Within DFT-r2SCAN, the (010) surface of BiPd2Te3 in P21 is found to have a γ_surf of 0.4 J/m2.